formula & space group & system & theory & lowest optical phonon at the zone centre (negative if imaginary) [cm⁻¹] \\
\hline
SnZrSr2O6 & No. 38 & - & MACE-MPA-0 (machine-learned potential) & 26.60 \\
MnBr2 & - & sheet, +1% biaxial strain in its plane & MACE-MPA-0 (machine-learned potential) & 70.24 \\